HfMo2CrN4 [P3m1] by LDA -> net magnetic moment 0.17 μB/atom